Calculated properties

the dissociation of adsorbed Si3H8 into adsorbed SiH3SiHSiH3 and H on the Cl-covered, Si-terminated NiSi2(111) surface (8.7 Cl nm⁻²) (supercell area of 1.15 nm²) was studied in r²SCAN+rVV10//rev-vdW-DF2 (remark: the same calculation in rev-vdW-DF2 missed its lab check on clean surfaces' barriers; the surface itself rearranges), where its activation barrier relative to the adsorbed reactant equals 1.81 eV, its reverse activation energy relative to the separately adsorbed products equals 0.94 eV, its Ea,app (from the gas-phase reactant) equals 1.44 eV and its coverage-induced shift of the transition-state energy from its clean-surface value, both relative to the gas phase equals 1.43 eV. Within DFT (r2SCAN), Zn2SnO4 (P4122) with Mo on 12.5% of the Sn sites (1.5×10²¹ cm⁻³) (periodic array of neutral dopants, at the undoped r2SCAN lattice, no spin-orbit coupling) (remark: not checked against measurements; other states lie between the host-like edges) is found to have a calculated bandgap shift upon doping, measured between the host-like band edges of 0.169 eV. Within r²SCAN molecular dynamics, the recoil ejection of Cl from the surface of initially bare TiN(100) surface with N replaced by 3 Cl (2.8 per nm²) (5.088 eV Cl recoil perpendicular to and away from the surface, site 1.02 Å below the outermost atom, 3 Cl–Ti surface bonds, cell area 0.71 nm², 0 K, one run) (remark: the fragment may still share charge with the slab where its flight was stopped) is found to have an out-of-plane kinetic energy of the chlorine atom at 9.98 fs of 4.54 eV, an out-of-plane kinetic energy of the chlorine atom at 21.4 fs of 3.51 eV, an out-of-plane kinetic energy of the chlorine atom at 34.53 fs of 2.56 eV, an out-of-plane kinetic energy of the chlorine atom at 47.16 fs of 1.94 eV, an out-of-plane kinetic energy of the chlorine atom at 63.93 fs of 1.43 eV and an out-of-plane kinetic energy of the chlorine atom at 83.58 fs of 1.13 eV. Within PBEsol on r²SCAN geometries, zinc diffusion by exchange with a vacancy in IrAl (Pm-3m, No. 221) (substitutional on the Al site, paired with V_Al) (remark: not checked against measurements) is found to have a vacancy–solute binding energy, positive for attraction of -0.11 eV. Within HISS, amorphous indium gallium zinc oxide (In:Ga:Zn = 1:1:2 in atomic ratio) with interstitial oxygen (at a site where it rests at charge 0 as a peroxide ion, with O bonded to Zn at 1.97 Å, In at 2.17 Å, and O bonded to Zn at 2.06 Å, Zn at 2.06 Å, Zn at 2.41 Å) (remark: a learned potential made the glass; not checked against measurements, and a related check on crystals missed; a single hole may be bound too weakly; one site in one model) is found to have a trap depth Ec − Et (1-/0) of 0.61 eV, a trap depth Ec − Et (2-/1-) of 1.89 eV, a trap level Et − Ev (1-/0) of 2.86 eV and a trap level Et − Ev (2-/1-) of 1.58 eV. Lithium diffusion by exchange with a vacancy in MoN (Pnma, No. 62) (on the Mo site, paired with a V_Mo, axes b < c < a) was studied in RPBE on r²SCAN geometries (remark: not checked against measurements; the perfect host can distort, which makes this less sure; a structure wasn't relaxed in its final electronic state; activation energies built on it missed their lab check), where its diffusion barrier along [010] equals 2.45 eV, its in-plane (100) migration barrier, upper bound equals 2.62 eV, its upper-bound activation energy for migration in three dimensions equals 3.24 eV and its energy of the highest solute–vacancy exchange transition state above the lowest-energy solute–vacancy pair equals 0.88 eV. a bilayer of SnSSe (S-Sn-Se from the bottom) on HfSe2 in AbC CaB stacking (registry given bottom first, anions in caps, strained to a shared lattice constant a) was studied in rev-vdW-DF2 (remark: not checked against measurements), where its electrostatic potential difference (vacuum above minus vacuum below) equals 338.2 mV. A complex of sulfur on the oxygen site and titanium on the hafnium site in monoclinic HfO2 (charge -1, spin 1/2, on the O site with 3 Hf at a mean 2.08 Å, about C1 symmetry, nucleus: O with 1 Ti at 2.12 Å and 3 Hf at 2.14 to 2.25 Å, 2.12 Å from the atom with the most spin) was studied in hybrid DFT (HSE06), where its Fermi contact hyperfine coupling a_iso of ¹⁷O equals 1.56 MHz, its anisotropic ¹⁷O hyperfine coupling constant b (A∥ = a + 2b) equals -2.13 MHz, its e²qQ/h for ¹⁷O equals -0.80 MHz, its electric field gradient asymmetry parameter equals 0.89, its N↑ − N↓ in the atom's Voronoi cell equals 0.018 electrons and its p-orbital spin population in the atom's PAW sphere equals 0.002 electrons. Within DD-RSH-CAM, W on Hf's site in HfZrO4 (Cmmm) is found to have a shortest W–O bond length, q = -3 of 2.02 Å and a magnitude of the W displacement from its lattice site for defect charge -3 of 0.27 Å. Within PW6B95-D3(BJ)//ωB97X-D3(BJ), the product complex of the gas-phase abstraction Ru(dmbd)(CO)3 + O → Ru(CH3C(CH2)C(CH2)CH2)(CO)3 + OH (triplet; dmbd: 2,3-dimethylbutadiene) (remark: not checked against measurements) is found to have a H_rel (298 K, separated reactants as zero) of -156.7 kJ mol⁻¹. Within HSE06 ΔSCF on r²SCAN geometries, a complex of scandium on the zirconium site and titanium on the zirconium site in m-ZrO2 (charge -1, atom: Ti with 7 O at 1.83 to 2.37 Å, part of the defect) (remark: such values missed their lab check, which had only other elements) is found to have a Ti 2p core-level binding energy shift relative to substitutional Ti on the Zr site in charge state 0 of -0.30 eV. Within ωB97M-V/SMD//B3LYP-D4, ethylenediamine-promoted aqueous Si-C bond breaking by H2O in the Si(OH)2F-CH3 cluster model of low-k carbon-doped oxide (explicit solvation by 3 further H2O, 1 mol dm⁻³ etchant, by an associative mechanism) (remark: this method missed its lab check) is found to have a Gibbs free energy barrier at 25 °C (largest rise from the reactants or any preceding minimum) of 132.0 kJ mol⁻¹, a log10 of the pseudo-first-order Eyring rate constant per bond in s⁻¹ at 25 °C and 1 mol/L etchant of -10.3 and a log_10 of the per-bond second-order Eyring rate constant (M⁻¹ s⁻¹) at 25 °C in the dilute limit of -10.3. A complex of calcium on the aluminum site and magnesium on the aluminum site in AlN (charge 0, spin 1, about Cs symmetry, nucleus: N with 3 Al at 1.92 to 1.94 Å and 1 Ca at 2.22 Å, with the most spin) was studied in r²SCAN on HSE06 geometries (remark: the ground state is unsure), where its CQ(¹⁴N) equals 4.53 MHz and its N↑ − N↓ in the atom's Voronoi cell equals 0.686 electrons. An O atom (bonded to 2 Ga and 1 Zn; 2.73 Å from the defect) at interstitial H (charge +1; as a hydroxyl; nearest metals Ga at 2.3 Å, Zn at 2.5 Å, Zn at 2.5 Å, Ga at 2.9 Å and Ga at 3.1 Å) in amorphous Ga-Zn-O with Ga:Zn = 2:1 was studied in DFT (r2SCAN) (remark: such values missed their lab check; a learned potential made the glass), where its ¹⁷O QCC (C_Q) equals 5.08 MHz and its quadrupolar asymmetry parameter ηQ equals 0.83. the reaction in water in which H2O2, acting with the F⁻ anion, oxidizes the Ge–Si bond of Ge(SiH3)2(OH)-SiH3 (a molecular model of SiGe) (microsolvated by 3 additional waters, 1 M etchant with its components preassociated, oxidation via a stepwise route) was studied in r²SCAN-D4/SMD//B3LYP-D4 (remark: this method missed its lab check; no saddle was found, so a constrained structure stands in for it), where its Gibbs free energy change ΔG on going from the separated reactants to the second TS (Ge–Si scission) at 25 °C equals 37.2 kJ mol⁻¹ and its Gibbs free energy change from the separate reactants to transition state 3 (forming the Si–O bond and transferring H) at 25 °C equals 37.0 kJ mol⁻¹. Within rev-vdW-DF2, the reaction Rh(cyclo[CH2CH2CHCHCH2CHCHCH])(EtCp)* → Rh(EtCp)* + cyclo[CH2CH2CHCHCH2CHCHCH]* on Rh(100) (remark: this method puts whole depositions too far uphill; a bond is so stretched that an adsorbate may be little more than its pieces) is found to have a ΔE_rxn (species adsorbed separately) of -0.46 eV. gaseous InH3(py) (name: trihydrido(pyridine)indium) was studied in binary-encounter-Bethe (BEB) theory on G0W0 levels//ωB97X-D3(BJ) (remark: not checked against measurements), where its total electron-impact ionization cross section Q_ion(10 eV) equals 0.190 Å², its total electron-impact ionization cross section Q_ion(12 eV) equals 1.30 Å², its total electron-impact ionization cross section Q_ion(15 eV) equals 3.42 Å², its total electron-impact ionization cross section Q_ion(20 eV) equals 7.27 Å², its total electron-impact ionization cross section Q_ion(30 eV) equals 12.9 Å² and its total electron-impact ionization cross section Q_ion(50 eV) equals 17.7 Å². t-phase ZrO2 (P42/nmc) with 6.25% K (cation-site basis) and 4.69% compensating O vacancies (O-site basis) (unstressed, disorder represented by a single Zr30K2O61 quasirandom cell) was studied in DFT (LDA) (remark: the same calculation in r2SCAN+rVV10 missed its lab check; a more distorted form of the stress-free polar phase is lower; the tetragonal cell is distorted, and is tetragonal only on average; nearer to cubic than to tetragonal), where its energy relative to the polar o-phase (Pca2_1) equals -72.1 meV per formula unit. Within DFT (r2SCAN), MoP (P-6m2, No. 187) (WC structure, under uniaxial tensile stress along [0001]) is found to have a small-strain Young's modulus of 417 GPa. Within G0W0 from r²SCAN + r²SCAN relaxation energies, As on Al's site in Ga3AlP4 (P-43m) (an ordered alloy) (remark: not converged with the cell's size; not checked against measurements) is found to have a trap level Et − Ev (1+/2+) of 0.99 eV and a trap level Et − Ev (0/1+) of 1.41 eV. 6L MoS2 (AbA BcB AbA BcB CaC AbA) (stacking listed bottom to top, anions in uppercase) was studied in r²SCAN+rVV10, where its perpendicular separation of neighbouring atomic planes across the gap between layers 1 and 2 from the bottom equals 3.103 Å, its perpendicular separation of neighbouring atomic planes across the gap between layers 2 and 3 from the bottom equals 3.094 Å, its perpendicular separation of neighbouring atomic planes across the gap between layers 3 and 4 from the bottom equals 3.093 Å, its perpendicular separation of neighbouring atomic planes across the gap between layers 4 and 5 from the bottom equals 3.095 Å and its perpendicular separation of neighbouring atomic planes across the gap between layers 5 and 6 from the bottom equals 3.104 Å. Within r²SCAN ΔSCF on r²SCAN+rVV10 geometries, a Cl atom (in Cl5Si2; bonded to Si; one of 5 alike) of reacted Si2Cl6 (split into Cl5Si2 (on O) and Cl (on Zn)) on hydroxylated wurtzite ZnO(0001) with a bridging OH density of 5.6 × 10¹⁴ cm⁻² (at a coverage of 0.92/nm²) (remark: not checked against measurements; the slab has an unscreened polarization field; other products may be lower) is found to have a Cl 2p3/2 binding energy shift relative to Cl bonded to Si in gas-phase Si2Cl6 of -2.55 eV, a Cl 2p3/2 CLS in the initial-state approximation, relative to Cl bonded to Si in isolated Si2Cl6 molecules of -1.64 eV and an electronic relaxation part of the chlorine 2p3/2 XPS shift, referenced to Cl attached to Si in Si2Cl6 vapour of -0.91 eV. interstitial C near the interface of Al2O3 on 4H-SiC(0001) (4.4 Å into the amorphous Al2O3 from interface 2, the C face, (000-1), of 4H-SiC against Al2O3, bonded to 1 Al + 2 O at charge +2, bonded to 3 Al + 1 O at charge -2) was studied in hybrid DFT (HSE06) (remark: one site in one model; the glass itself may hold the carrier; includes a wider rearrangement of the stack; the defect moves or rebonds away from this site; this method missed its lab check; includes rebonding), where its vertical -2 → -1 trap level referenced to the VBM of 4H-SiC equals 0.22 eV, its lattice relaxation energy following the vertical -2 → -1 transition equals 2.16 eV and its mass-weighted displacement ΔQ between charge states -1 and -2 equals 8.7 amu^½ Å. rock-salt MgO with 4 Ga for Mg and 2 Mg vacancies per 16 formula units (energetically most favorable arrangement found, stress-free cell (C2/m)) was studied in r²SCAN+rVV10 (remark: not checked against measurements), where its average bond length dav of Mg equals 2.087 Å, its minimum bond length around Mg equals 1.968 Å, its CN_eff(Mg) equals 5.9, its maximum Mg displacement from the ideal position equals 0.13 Å, its average bond length dav of Ga equals 1.992 Å and its minimum bond length around Ga equals 1.858 Å. Within LAK on r²SCAN geometries, an O atom (bonded to 1 In and 3 Zn; 3.66 Å from the defect) at an O vacancy (charge +2; the missing O was bonded to 2 In and 2 Zn; nearest metals Zn at 2.2 Å, In at 2.5 Å, Zn at 2.6 Å, In at 2.6 Å and Zn at 3.3 Å) in amorphous In-Zn-O with In:Zn = 1:2 (remark: such values missed their lab check; a learned potential made the glass) is found to have a ¹⁷O QCC (C_Q) of 1.76 MHz. Within ωB97M-V/SMD//B3LYP-D4, the aqueous cleavage of the Si-O bond of SiF3-OSi(OH)3 (a cluster model of SiO2) by F⁻ (2 further explicit waters, etchant at 1 mol/L, associative path) (remark: this method missed its lab check) is found to have an electronic energy of the fourth transition state (Si–O bond breaking) with respect to the isolated reactants of -102.3 kJ mol⁻¹ and an E_elec(PC) rel. to isolated reactants of -120.0 kJ mol⁻¹. Within PBE0-D3(BJ)/SMD//B3LYP-D4, the scission of the Si-N bond of Si(NH2)F2-NHSiH3 (a Si3N4 model cluster) by H2PO4⁻ in aqueous solution (explicit solvation by 3 further H2O, 1 mol dm⁻³ etchant, by an associative mechanism) (remark: this method missed its lab check; probably overstates the barrier, as another protonated group would leave first; ωB97M-V's Si-N barriers are far below those from measured etch rates) is found to have a Gibbs free energy barrier at 25 °C (largest rise from the reactants or any preceding minimum) of 35.3 kJ mol⁻¹ and a log10 of the pseudo-first-order Eyring rate constant per bond in s⁻¹ at 25 °C and 1 mol/L etchant of 6.6. Anti-site disordering in CoAl (Pm-3m, No. 221) (degree of long-range order 0.91 on a scale from 0 (random) to 1 (ordered), ferromagnetic initial guess) was studied in r²SCAN on PBEsol geometries (remark: from only two cells; a cell was relaxed with other moments than it ended with; this functional tends to overestimate metals' moments), where its average magnitude of the atomic magnetic moments equals 0.29 Bohr magnetons and its maximum magnitude of the on-site magnetic moment equals 2.17 Bohr magnetons. Within DFT (r2SCAN), interstitial C paired with Si substituting for Cu in CuAl2 (I4/mcm, No. 140) (θ structure, 96-site cell, d = 3.83 Å, 1 host atom neighbouring both, C with 4 Al neighbours) is found to have a nearest C–Al separation of 1.95 Å. Within r²SCAN on r²SCAN+rVV10 geometries, the reaction Ge-Ge + H2O → Ge-OH + H-Ge of one molecule with one Ge-Ge bond in a-GeSe (at a 2.56 Å bond chosen as representative, where the Ge under attack is bound to 1 Se and 2 Ge and the departing Ge to 1 Se and 3 Ge, the latter's back bonds at 98°, 128° and 132° to the bond) (remark: barely checked against measurements; a learned potential made the glass; other bonds change too; probably about 0.2 eV too low, to judge by coupled cluster on molecules; includes the molecule's move from another atom, where it may react more easily; the attacked bond doesn't fully break) is found to have an Ea (from the molecule's lowest state next to the bond) of 1.70 eV. Within DFT (r2SCAN), a Ga atom (bonded to 5 O; 3.92 Å from the defect) at an O vacancy holding one H (charge -1; as H on metal; the missing O was bonded to 1 In and 2 Ga; nearest metals Ga at 1.4 Å, Ga at 1.6 Å, In at 2.4 Å, Ga at 2.8 Å and Ga at 3.4 Å) in amorphous In-Ga-O with In:Ga = 1:5 (remark: not checked against measurements; a learned potential made the glass; metals trap two of the electrons, and in HSE06 such forms are almost never as stable as charge +1; without the cell's charged background, about 0.2 eV higher per unit of positive charge; with the core hole its sign may differ) is found to have an initial-state Ga 1s core-level binding energy shift relative to the Ga average in the defect-free film of -0.11 eV and a defect-induced initial-state shift in the Ga 1s binding energy of the same atom of -0.08 eV. Zirconium diffusion by exchange with a vacancy in Pd2Si (P-62m, No. 189) (Pd-substitutional, in a pair with V_Pd, rich limits at Δμi = 0 or zero vacancy formation energy, whichever is reached first, without other compounds) was studied in optB86b-vdW on r²SCAN geometries (remark: the same calculation in r2SCAN missed its lab check; the whole cell distorts, so it may depend on the cell's size; diffusion in real samples may be far faster), where its activation energy of diffusion with equilibrium vacancies, Pd-rich equals 2.97 eV and its activation energy of diffusion with equilibrium vacancies, Si-rich equals 1.96 eV.